r2SCAN with semicore states predicts that a Ga atom (bonded to 4 O at 1.83 to 1.86 Å) (the higher in coupling of 2 such) in amorphous Ga-Zn oxide (Ga:Zn = 5:1) (defect-free, quenched sample 6) (remark: such values missed their lab check; a learned potential made the glass) has a C_Q (e²qQ/h) of ⁷¹Ga of 12.5 MHz. r²SCAN predicts that a Ga atom (neighbours O at 1.90, 1.92, 1.93, 1.97 and 2.00 Å; nearest metal Zn at 2.96 Å; 3.78 Å from the defect) at an O vacancy (charge +2; the missing O was bonded to 2 Ga and 1 Zn; nearest metals Zn at 1.7 Å, Ga at 2.2 Å, Ga at 2.6 Å, Ga at 3.1 Å and Zn at 3.1 Å) in amorphous ternary oxide containing gallium and zinc in a mole ratio of 2 to 1 (remark: such values missed their lab check; a learned potential made the glass; includes a lasting rearrangement of the glass) has a C_Q (e²qQ/h) of ⁷¹Ga of 17.2 MHz and an EFG tensor asymmetry of 0.80. HSE06 on r2SCAN geometries predicts that a Ga atom (bonded to 4 O; 3.18 Å from the defect) at an O vacancy (charge 0; the missing O was bonded to 1 In and 2 Ga; nearest metals In at 1.2 Å, Ga at 1.6 Å, Ga at 3.2 Å, Ga at 3.3 Å and Ga at 3.4 Å) in amorphous In-Ga-Zn-O (In:Ga:Zn = 1:4:1) (remark: such values missed their lab check; a learned potential made the glass; includes a lasting rearrangement of the glass) has a C_Q (e²qQ/h) of ⁷¹Ga of -18.3 MHz. r2SCAN with semicore states predicts that a Ga atom (bonded to 4 O at 1.84 to 1.90 Å) in amorphous ternary oxide containing indium and gallium in a mole ratio of 1 to 5 (defect-free, quenched sample 6) (remark: such values missed their lab check; a learned potential made the glass) has a C_Q (e²qQ/h) of ⁷¹Ga of 18.0 MHz. HSE06 on r2SCAN geometries gives a Ga atom (bonded to 5 O; to 4 O without the defect; 3.72 Å from the defect) at an O vacancy with one H 2.3 Å away (charge -1; as H on metal; the missing O was bonded to 1 In and 3 Ga; the metals nearest to the vacant site are Ga at 1.6 Å, Ga at 1.7 Å, Ga at 2.3 Å, In at 2.7 Å and Ga at 3.3 Å) in amorphous In-Ga oxide (In:Ga = 1:2) (remark: such values missed their lab check; a learned potential made the glass; metals trap two of the electrons, and in HSE06 such forms are almost never as stable as charge +1) a C_Q (e²qQ/h) of ⁷¹Ga of -7.5 MHz. LAK on r2SCAN geometries predicts that a Ga atom (bonded to 5 O; 3.61 Å from the defect) at an O vacancy with one H 3.0 Å away (charge -1; as H on metal; the missing O was bonded to 3 Ga; the metals nearest to the vacant site are Ga at 1.0 Å, Ga at 1.8 Å, Ga at 2.5 Å, Ga at 3.0 Å and Ga at 3.2 Å) in Ga2O3 in the amorphous state (remark: such values missed their lab check; a learned potential made the glass; metals trap two of the electrons; includes a lasting rearrangement of the glass) has a C_Q (e²qQ/h) of ⁷¹Ga of -19.0 MHz. HSE06 on r2SCAN geometries gives a Ga atom (with a share of the trapped electrons; neighbours O at 1.82, 1.88 and 1.97 Å; nearest metal Ga at 2.44 Å; 1.87 Å from the defect) at an O vacancy (charge 0; the missing O was bonded to 2 Ga and 1 Zn; nearest metals Ga at 1.6 Å, Ga at 1.9 Å, Zn at 2.6 Å, Ga at 3.0 Å and Ga at 3.1 Å) in amorphous In-Ga-Zn-O (In:Ga:Zn = 1:2:1) (remark: such values missed their lab check; a learned potential made the glass; the sign means little, as η is near 1) a C_Q (e²qQ/h) of ⁷¹Ga of -22.6 MHz and an EFG tensor asymmetry of 0.90. LAK on r2SCAN geometries gives a Ga atom (bonded to 5 O at 1.84 to 2.14 Å) in amorphous ternary oxide containing gallium and zinc in a mole ratio of 1 to 2 (defect-free, quenched sample 5) (remark: such values missed their lab check; a learned potential made the glass) a C_Q (e²qQ/h) of ⁷¹Ga of -23.7 MHz. LAK on r2SCAN geometries gives a Ga atom (neighbours O at 1.79, 1.84, 1.85 and 1.90 Å; nearest metal Ga at 3.08 Å; 2.46 Å from the defect) at interstitial H (charge +1; as a hydroxyl; nearest metals Ga at 2.4 Å, Ga at 2.5 Å, Zn at 2.8 Å, Zn at 2.8 Å and Ga at 3.0 Å) in amorphous ternary oxide containing gallium and zinc in a mole ratio of 1 to 1 (remark: such values missed their lab check; a learned potential made the glass; the sign means little, as η is near 1) a C_Q (e²qQ/h) of ⁷¹Ga of -16.1 MHz and an EFG tensor asymmetry of 0.94. r2SCAN with semicore states gives a Ga atom (bonded to 5 O at 1.84 to 2.00 Å) in amorphous In-Ga-Zn-O (In:Ga:Zn = 3:2:1) (defect-free, quenched sample 6) (remark: such values missed their lab check; a learned potential made the glass) a C_Q (e²qQ/h) of ⁷¹Ga of -17.3 MHz. LAK on r2SCAN geometries gives a Ga atom (bonded to 4 O; to 5 O without the defect; 2.10 Å from the defect) at an O vacancy (charge 0; the missing O was bonded to 2 In and 2 Ga; nearest metals In at 1.9 Å, Ga at 2.1 Å, Ga at 2.2 Å, In at 2.4 Å and Zn at 2.9 Å) in amorphous In-Ga-Zn-O (In:Ga:Zn = 2:1:2) (remark: such values missed their lab check; a learned potential made the glass; it may ionize in a larger cell) a C_Q (e²qQ/h) of ⁷¹Ga of 30.8 MHz. LAK on r2SCAN geometries predicts that a Ga atom (bonded to 5 O; 2.97 Å from the defect) at an O vacancy with one H 6.0 Å away (charge -1; as H on metal; the missing O was bonded to 1 In and 2 Ga; the metals nearest to the vacant site are In at 2.0 Å, Zn at 2.3 Å, Ga at 2.5 Å, Ga at 3.0 Å and In at 3.1 Å) in amorphous In-Ga-Zn-O (In:Ga:Zn = 2:3:1) (remark: such values missed their lab check; a learned potential made the glass; it may ionize in a larger cell; metals trap two of the electrons, and in HSE06 such forms are almost never as stable as charge +1) has a C_Q (e²qQ/h) of ⁷¹Ga of 11.2 MHz. r²SCAN gives a Ga atom (bonded to 5 O; to 4 O without the defect; 3.69 Å from the defect) at interstitial H (charge -1; as a hydroxyl; nearest metals Zn at 2.3 Å, In at 2.5 Å, Zn at 2.6 Å, In at 2.8 Å and In at 2.8 Å) in amorphous In-Ga-Zn-O (In:Ga:Zn = 2:1:3) (remark: such values missed their lab check; a learned potential made the glass; it may ionize in a larger cell; metals trap two of the electrons, and in HSE06 such forms are almost never as stable as charge +1) a C_Q (e²qQ/h) of ⁷¹Ga of 13.7 MHz and an EFG tensor asymmetry of 0.81.